* Ru5Co [P-3m1], +3% biaxial strain in the (0001) plane: WC DOS near EF (about ±0.4 eV) 1.018 states/eV per atom, spin polarisation of the electronic states near the Fermi level -7.24 %, maximum site-projected spin moment 1.262 Bohr magnetons